Calculated properties

crystal	system	method	remark	stretching force constant between O and C (the nearest C) [eV/Å²]	stretching force constant between O and Si (the nearest Si) [eV/Å²]	stretching force constant between O and Si (the 2nd nearest Si) [eV/Å²]	stretching force constant between O and Si (the 3rd nearest Si) [eV/Å²]	stretching force constant between O and Si (the 4th nearest Si) [eV/Å²]	stretching force constant between O and C (the 2nd nearest C) [eV/Å²]
4H-carborundum	interstitial O atom, 4H, neutral charge state	r2SCAN meta-GGA	rough, as an atom is too loosely held to be harmonic; its structure depends on the supercell's size	27.4	32.2	1.3	-2.0	1.7	7.4